Calculated properties

encounter complex of RhH(CO)4 and GeH2 preceding the gas-phase insertion that yields Rh(GeH3)(CO)4, spin multiplicity 1 / ωB97X-D3(BJ) / r(Rh–H) of the scissile bond: 1.57 Å / Mayer bond order of the Rh–H bond broken in the reaction: 0.81 / d(Rh–Ge) for the bond formed by the reaction: 2.80 Å / Rh–Ge Mayer BO (bond made in the reaction): 0.36 / d(Ge–H) for the bond formed by the reaction: 3.13 Å / Ge–H Mayer BO (bond made in the reaction): 0.00